DFT results

[PBEsol] orthorhombic ZrHfGeSiS2 in Pmm2, #25, (1,1) superlattice: average bond length from Hf to its 9 closest atoms = 2.722 Å